Computed values

compound & system & theory & remark & Hf 4f7/2 BE shift from the substrate signal [eV] \\
\hline
amorphous HfO2 with 6.7 OH per nm² & surface Hf atom (bonded to 7 O and H; 3.7 Å below the adsorbate-free surface's top heavy atom) beside intact adsorbed AlHMe2, coverage 0.84 per nm² & PBEsol ΔSCF on r²SCAN+rVV10 geometries & its lab check passed, but had no case like this; one small patch, and a learned potential made the glass; less sure for a transition metal in a compound & 0.28 \\